First-principles data

Within harmonic transition-state theory on rev-vdW-DF2, the Rh(CH<sub>2</sub>CHCH<sub>2</sub>)(CO)* fragmentation step giving Rh(CH<sub>2</sub>CHCH<sub>2</sub>)* + CO* on an Rh(100) slab (remark: this method missed its lab check on barriers) is found to have a log10 of the forward rate constant in s⁻¹ (200 °C) of 10.0, a log10 of the forward rate constant in s⁻¹ (300 °C) of 10.4, a log10 of the forward rate constant in s⁻¹ (400 °C) of 10.7 and a log10 of the backward rate constant in s⁻¹ (300 °C, per site at unit coverages) of 10.4.
the reaction Ru(acac)2(CO)2* → Ru(acac)(CO)2* + acac* on Ru(10-11) (acac: acetylacetonate) was studied in harmonic transition-state theory on RPBE//rev-vdW-DF2, where its log10 of the forward rate constant in s⁻¹ (200 °C) equals 12.1, its log10 of the forward rate constant in s⁻¹ (300 °C) equals 12.2, its log10 of the forward rate constant in s⁻¹ (400 °C) equals 12.3, its log10 of the backward rate constant in s⁻¹ (300 °C, per site at unit coverages) equals -2.2 and its log10 of the reaction probability per collision from the gas (300 °C) equals -6.8.
Within harmonic transition-state theory on RPBE//rev-vdW-DF2, the elementary step BH<sub>3</sub>* → BH<sub>2</sub>* + H* on B-covered Ir(111) with 21.3 preadsorbed B atoms per nm² (1.03 nm² surface supercell) (remark: the surface itself rearranges; the layer rearranges into a higher form than its reference, and a lower one may exist; the search may have missed a lower arrangement of the layer) is found to have a log10 of the forward rate constant in s⁻¹ (200 °C) of 11.0, a log10 of the forward rate constant in s⁻¹ (300 °C) of 11.4, a log10 of the forward rate constant in s⁻¹ (400 °C) of 11.8, a log10 of the backward rate constant in s⁻¹ (300 °C, per site at unit coverages) of 2.3 and a log10 of the reaction probability per collision from the gas (300 °C) of 0.0.
MoO<sub>2</sub>Br<sub>2</sub>* → MoO<sub>2</sub>Br* + Br* on Mo(321) precovered with 12.6 NH/nm² (1.11 nm² surface supercell) was studied in harmonic transition-state theory on RPBE//rev-vdW-DF2 (remark: it may split as it lands; a ligand has nearly left the adsorbed molecule; may be too fast, as any rise to the separated fragments isn't counted), where its log10 of the forward rate constant in s⁻¹ (200 °C) equals 12.4, its log10 of the forward rate constant in s⁻¹ (300 °C) equals 12.4 and its log10 of the forward rate constant in s⁻¹ (400 °C) equals 12.4.
the reaction Ni(dmap)2* → Ni(dmap)* + dmap* on Al/Ni-terminated NiAl(110) precovered with 1.2 dmap per nm² (1.64 nm² cell, dmap: 1-dimethylamino-2-propoxide) was studied in harmonic transition-state theory on optB88-vdW//rev-vdW-DF2 (remark: the same calculation in rev-vdW-DF2 missed its lab check on clean surfaces' barriers; the layer has a lower arrangement that the search missed; the search may have missed a lower arrangement of the layer; may be too fast, as any rise to the separated fragments isn't counted; DFT didn't follow the whole path), where its log10 of the forward rate constant in s⁻¹ (200 °C) equals 11.7, its log10 of the forward rate constant in s⁻¹ (300 °C) equals 12.1 and its log10 of the forward rate constant in s⁻¹ (400 °C) equals 12.3.